Computed values

| Compound | Symmetry | System | Functional | Remark | Result |
|---|---|---|---|---|---|
| tetragonal Ta4N3 | I4/mmm | H interstitial defect (H_i), ground-state configuration, H adjacent to 6 Ta | DFT-r2SCAN | rough, from a coarse k-mesh | relaxation volume 0.5 Å^3 |
| reactant complex of the gas-phase protolysis WH(CH3O)Cp2 + CH3OH → W(CH3O)2Cp2 + H2 | - | singlet state | PBE0-D3(BJ)//ωB97X-D3(BJ) | not checked against measurements | relative enthalpy ΔH at 298 K (isolated reactants taken as zero) -44.5 kJ mol⁻¹ |
| van der Waals heterostructure of monolayer ZrS2 on polar monolayer In2Te3 (α-In2Se3 structure) | - | (2×2)/(√3×√3)R30° supercell, polar layer strained to match, polarization pointing away from ZrS2 on its octahedral side | optB86b-vdW | not checked against measurements; sensitive to the choice of valence shells | layer-layer binding energy 18.28 meV/Å²; distance from the top atomic plane of the lower layer to the bottom atomic plane of the upper layer 3.280 Å |
| Ru(0001), with a full layer of H in fcc hollows | - | C atom (in C8H21HfO4; bonded to 2 H, O and C; C-O 1.45 Å, C-C 1.51 Å) of reacted Hf(OEt)4 (turned into C8H21HfO4 (with H from the slab, on Ru)), coverage 0.63 per nm² | PBEsol ΔSCF on r2SCAN+rVV10 geometries | its lab check passed, but had no case like this; other products may be lower | C 1s binding energy (referenced to the Fermi level, calibrated to one measured line) 286.42 eV |